Simulation summary

Q: What does DFT (PBEsol) give for substitutional gold on the iridium site (site 1 of 3) in La2Ir4NiGe3 [No. 115] (1 out of 12)?
A: The substitution energy is 0.92 eV.